formula & symmetry & case & functional & remark & result \\
\hline
AsIn & F-43m, No. 216 & pulled along [100] under a steady isostatic pressure of 4 GPa, otherwise free to deform, stress and strain zeroed after pressurization & DFT-r2SCAN & past the first instability in r2SCAN & enthalpy per atom at 22.5% tensile strain relative to zero strain 248.0 meV per atom; enthalpy per atom at 25% tensile strain relative to zero strain 304.1 meV per atom; enthalpy per atom at 27.5% tensile strain relative to zero strain 362.6 meV per atom; enthalpy per atom at 30% tensile strain relative to zero strain 422.3 meV per atom; enthalpy per atom at 32.5% tensile strain relative to zero strain 481.4 meV per atom; enthalpy per atom at 35% tensile strain relative to zero strain 536.4 meV per atom \\
Al3Sc & Pm-3m, No. 221 & L1_2, 2 GPa constant triaxial tension, shear in the [11-2] direction on the (111) plane, other stress components relaxed, stress and strain referenced to the state under hydrostatic tension & DFT-r2SCAN & - & enthalpy per atom relative to the unsheared state at a shear strain of 17.5% 86.4 meV per atom; enthalpy per atom relative to the unsheared state at a shear strain of 21% 111.6 meV per atom; enthalpy per atom relative to the unsheared state at a shear strain of 22.8% 124.2 meV per atom; enthalpy per atom relative to the unsheared state at a shear strain of 24.5% 136.6 meV per atom \\